HSEsol gives CrV11 in Cmmm a computed band gap of 0.0 eV.

DFT (LDA) predicts that Sc3Ir2Cu in P2/m has a computed band gap of 0.0 eV.